crystal & symmetry & case & functional & remark & result \\
\hline
CNb & Fm$\bar{3}$m, cubic & Pd dissolved, element-rich limits at μ$_{i}$ = μ$_{i}$(pure element) or where a vacancy formation energy reaches zero, other compounds neglected & r²SCAN & not checked against measurements; this route is in doubt & Q$_{int}$ (equilibrium, Nb-rich, from the most stable site) 6.52 eV; Q$_{int}$ (equilibrium, C-rich, from the most stable site) 6.46 eV \\
N$_{3}$Nb$_{4}$ & I4/mmm, tetragonal & Sn dissolved, element-rich limits at μ$_{i}$ = μ$_{i}$(pure element) or where a vacancy formation energy reaches zero, other compounds neglected & r²SCAN & not checked against measurements & Q$_{int}$ (equilibrium, Nb-rich, from the most stable site) 6.26 eV; Q$_{int}$ (equilibrium, N-rich, from the most stable site) 7.88 eV \\
Ni$_{3}$Si & Pm$\bar{3}$m, cubic & In dissolved, element-rich limits at μ$_{i}$ = μ$_{i}$(pure element) or where a vacancy formation energy reaches zero, other compounds neglected & optB86b-vdW on r2SCAN geometries & not checked against measurements; a lower, disordered structure isn't counted; this route is in doubt & Q$_{int}$ (equilibrium, Ni-rich, from the most stable site) 6.51 eV; Q$_{int}$ (equilibrium, Si-rich, from the most stable site) 5.37 eV \\
RhSi & Pnma & dissolved Zn, rich limits set by the pure elements or spontaneous vacancies, ignoring other compounds & r²SCAN & not checked against measurements & Q$_{int}$ (equilibrium, Rh-rich, from the most stable site) 3.07 eV; Q$_{int}$ (equilibrium, Si-rich, from the most stable site) 2.42 eV \\
CW$_{2}$ & P$\bar{3}$1m, trigonal & Cd dissolved, element-rich limits at μ$_{i}$ = μ$_{i}$(pure element) or where a vacancy formation energy reaches zero, other compounds neglected & PBEsol on r2SCAN geometries & not checked against measurements & Q$_{int}$ (equilibrium, W-rich, from the most stable site) 5.67 eV; Q$_{int}$ (equilibrium, C-rich, from the most stable site) 5.78 eV \\
NV & P$\bar{6}$m2, hexagonal & Mn dissolved, element-rich limits at μ$_{i}$ = μ$_{i}$(pure element) or where a vacancy formation energy reaches zero, other compounds neglected & r²SCAN & not checked against measurements; this route is in doubt & Q$_{int}$ (equilibrium, V-rich, from the most stable site) 7.57 eV; Q$_{int}$ (equilibrium, N-rich, from the most stable site) 10.28 eV \\